DFT results

With r²SCAN ΔSCF on r²SCAN+rVV10 geometries, we obtain for a C atom (in C3H9Si; bonded to 3 H and Si; one of 3 alike) of the adsorbed product of the step O-H* + SiMe3Cl → O-SiMe3* + HCl on HfO2(-111) (monoclinic, hydroxylated, 2.3 terminal OH nm⁻² + 2.3 bridging OH nm⁻²) (surface coverage 0.76 nm⁻²) (remark: not checked against measurements; the product may have lower forms) a core-level shift (CLS) of C 1s relative to the C atom with 3 H and one Si as nearest neighbors in the free Me3SiCl molecule of -1.06 eV, an initial-state part of the C 1s shift (relative to C bonded to 3 H and Si in gaseous SiMe3Cl) of -0.22 eV and a final-state (screening) part of the C 1s shift (relative to C bonded to 3 H and Si in gaseous SiMe3Cl) of -0.84 eV.
Calculations on a C atom (in C4H13HfN2O; bonded to 3 H and N; C-N 1.45 Å) of the adsorbed product of the step O-Hf(C5H5)(NMe2)2* + H2O → O-Hf(NMe2)2(OH)* + CpH (earlier: HfCp(NMe2)3 binds at O-H and loses NMe2 as HNMe2) on silanol-terminated SiO2 (α-cristobalite, (101) face) with 4.9 single ≡Si–OH sites per nm² (surface coverage 0.61 nm⁻²) with r²SCAN ΔSCF on r²SCAN+rVV10 geometries (remark: not checked against measurements; the product may have lower forms) yield a C 1s binding energy shift vs. C bound to 3 H and N in HfCp(NMe2)3 vapor of 0.77 eV, a ΔBE_initial(C 1s) vs. C bonded to 3 H and N in HfCp(NMe2)3(g) of 1.15 eV and a relaxation contribution to the C 1s XPS chemical shift relative to carbon bonded to 3 H and one N in gas-phase tris(dimethylamido)cyclopentadienylhafnium of -0.38 eV.